Calculated properties

## gas-phase dissociation Ir(allyl)⁺ → Ir⁺ + allyl
ωB97M-V//ωB97X-D3(BJ) results
remark: not checked against measurements; includes a large, rough spin-orbit shift; a ground state's spin is unsure
ΔE of dissociation at 0 K: 4.92 eV

## gaseous ZnEt(OMe)⁻, doublet, anion of: ethyl(methoxo)zinc
ωB97X-D3(BJ) results
remark: the ion is at best metastable
q_Hirshfeld(Zn): 0.00 e
sum of Hirshfeld atomic charges over the CH2CH3 ligand: -0.43 e
total Hirshfeld charge of the OCH₃ ligand: -0.57 e
Hirshfeld spin on Zn: 0.73
Hirshfeld spin on the Et ligand: 0.15
Hirshfeld spin population on the methoxo ligand: 0.12

## polar orthorhombic ZrO2 containing Ge on 6.25% of cation sites and uncompensated V_O on 1.56% of O sites, σ = 0, Zr30Ge2O63 SQS (one configuration), homogeneous P reversal through Pbcm, O anions traversing the metal planes
GGA-PBEsol results
remark: the same calculation in r2SCAN+rVV10 missed its lab check; real films switch at far lower fields
intrinsic coercive field from the maximum slope of the switching path, forward: 14.1 MV/cm
Ec (intrinsic, max. path slope, backward): 14.3 MV/cm

## gas-phase dissociative electron attachment e⁻ + butyrolactone → C4H5O2 (SMILES O=C1[CH]CCO1) + H⁻, parent molecule: γ-butyrolactone
CCSD(T)//ωB97X-D3(BJ) results
remark: not checked against measurements
thermochemical threshold at 0 K: 3.33 eV

## hydroxylated monoclinic HfO2(-111) with terminal and bridging OH densities of 2.3 and 2.3 nm⁻² respectively, gain peak (mostly the O-H stretch of hydrogen-bonded OH bonded to two Hf; the 3rd highest in wavenumber of 3 such) in the infrared difference spectrum (after less before, reacting groups only, field normal to the surface, 20 cm-1 line width) of the step (O)2HfCl2* + H2O → (O)2HfCl(OH)* + HCl (earlier: HfCl4 binds at O-H and loses Cl as HCl, then the grafted group loses Cl as HCl to another O-H), simulation cell of 1.3 nm²
r2SCAN+rVV10 results
remark: not checked against measurements; the product may have lower forms
IR intensity gain per cell, expressed as a single line of equal peak height: 28 km/mol

## Mo [Im-3m], Ru on Mo's site at the coherent twin boundary on (112)
r²SCAN results
Bader charge of Ru at the site nearest the fault plane: -0.84 e
dNN(Ru), site closest to fault plane: 2.728 Å
net atomic charge of Ru from Bader analysis, far from the fault: -0.86 e
dNN(Ru) far from the fault: 2.741 Å
relaxation volume far from the fault: -1.8 Å3

## bare GaAs(110), C atom (bonded to 3 H and C) of intact adsorbed EtOH, coverage 0.74 per nm²
PBEsol ΔSCF on r2SCAN+rVV10 geometries results
remark: not checked against measurements
core-level C 1s binding-energy shift (relative to C bonded to 3 H and C in gaseous EtOH): -0.39 eV

## P42/nmc-phase ZrO2 whose cation sites are 3.12% Ta and whose anion sites are 1.56% N, zero pressure, one Zr31TaO63N SQS
r²SCAN results
remark: not checked against measurements
mean optical dielectric constant: 5.14

## Mo5Si3 [I4/mcm], Mo on Si's site, the 8h Si site
LAK + defect scattering theory results
remark: not checked against measurements
isotropic average of the dilute-limit defect resistivity per at.%: 58.6 μΩ cm per at.%

## polar orthorhombic (Pca21) Hf0.5Zr0.5O2 with Gd on 6.25% of the cation sites and compensating vacancies on 1.56% of the O sites, (001) film at 0% biaxial strain, one quasi-random Hf15Zr15Gd2O63 cell
GGA-PBEsol results
remark: not checked against measurements
unit-cell parameter a: 5.259 Å
b-axis length: 5.053 Å
unit-cell edge c: 5.088 Å

## cubic Rh [Fm-3m, No. 225], compressive loading in the [100] direction, uniaxial stress state
r²SCAN results
strain energy at 0.8% compressive strain: 0.9 meV/atom
strain energy at 2% compressive strain: 5.7 meV/atom
strain energy at 4% compressive strain: 23.2 meV/atom
strain energy at 6% compressive strain: 52.2 meV/atom
strain energy at 8% compressive strain: 92.4 meV/atom
strain energy at 10% compressive strain: 142.7 meV/atom

## pristine W(110), reaction [C2H5O]* + HfCp2Me2 → Me* + [C2H5O]Hf(C5H5)2Me (HfCp2Me2 = bis(cyclopentadienyl)dimethylhafnium) at a full inhibitor layer of ethanol (bound by EtOH → C2H5O* + ½ H2; 6.7 per nm²), 1.48 nm² surface unit cell, gas-phase pressure of 10 Pa
transition-state theory on rev-vdW-DF2//r2SCAN+rVV10 results
remark: not checked against measurements; a higher saddle may lie on the way; an inhibitor lifts off the surface, over an unknown barrier; from a constrained structure, not a true saddle; includes a rearrangement of the surface; the separated products may be too high; the top may be a constrained point on the way into the layer; with estimated vibrations
log₁₀ of the net reaction rate per surface site (s⁻¹) at 150 °C, side reactions ignored: -26.6
log₁₀ of the net reaction rate per surface site (s⁻¹) at 250 °C, side reactions ignored: -22.3
log₁₀ of the net reaction rate per surface site (s⁻¹) at 350 °C, side reactions ignored: -19.3